{"compound": "non-crystalline Ga-Zn oxide of metal composition Ga:Zn = 1:2", "system": "Zn atom (bonded to 4 O at 1.87 to 2.16 Å), no defects, quench #4", "method": "r²SCAN with semicore states", "remark": "such values missed their lab check; a learned potential made the glass", "QCC C_Q for Zn-67 [MHz]": 28.7}